According to r2SCANh, Cu2CdSiS4 in Pmn2_1 (remark: without LO-TO splitting) has a highest zone-center phonon frequency of 530 cm⁻¹.
At the r2SCANh level, Li2ThTe3 in C2/m (remark: without LO-TO splitting) shows a highest zone-center phonon frequency of 223 cm⁻¹.